First-principles data

Within GGA-PBEsol, Ba$_{2}$TiPbO$_{6}$ (space group Fm-3m) (-1.2% biaxial strain in the (001) plane) is found to have an energy relative to the unstrained structure of 4.215 meV/atom and a mean in-plane stress (negative in compression) of -3.816 GPa.
Within GGA-PBEsol, LaH$_{2}$F (space group P6/mmm) (+2% uniaxial strain along [11-20], other dimensions held) is found to have an energy relative to the unstrained structure of 1.907 meV/atom and a σ$_{uniaxial}$ (tensile > 0) of 2.060 GPa.
Within GGA-PBEsol, ordered InP$_{0.5}$As$_{0.5}$ (space group Cm) (+1.6% biaxial strain in the (001) plane, other dimensions held) is found to have an energy relative to the unstrained structure of 5.866 meV/atom and a mean in-plane stress (negative in compression) of 2.159 GPa.
Within MACE-MPA-0 (machine-learned potential), LaYAl$_{2}$O$_{6}$ (space group R32) (+2.4% uniaxial strain along [0001], other dimensions held) is found to have an energy relative to the unstrained structure of 6.778 meV/atom and a σ$_{uniaxial}$ (tensile > 0) of 8.159 GPa.
Within RPBE, ordered Mg$_{0.5}$Zn$_{0.5}$O (space group P3m1) (+2.4% biaxial strain in the (0001) plane) is found to have an energy relative to the unstrained structure of 7.288 meV/atom and a mean in-plane stress (negative in compression) of 3.367 GPa.
Within PET-MAD-S 1.6+D3(BJ) (machine-learned potential), ordered W$_{0.5}$Mo$_{0.5}$Se$_{2}$ (space group P-6m2) (+2.4% biaxial strain in the (0001) plane, other dimensions held) is found to have an energy relative to the unstrained structure of 14.82 meV/atom and a mean in-plane stress (negative in compression) of 4.588 GPa.
Within GFN1-xTB (tight binding), Sn$_{2}$Ge$_{5}$Si$_{5}$ (space group P3m1) (+2% uniaxial strain along [11-20]) is found to have an energy relative to the unstrained structure of 2.130 meV/atom and a σ$_{uniaxial}$ (tensile > 0) of 1.424 GPa.
Li2GeMoO6 (space group R-3) (+1.5% shear strain between [11-20] and [1-100]) was studied in GGA-PBEsol, where its energy relative to the unstrained structure equals 0.799 meV/atom and its shear component of the stress tensor equals 1.820 GPa.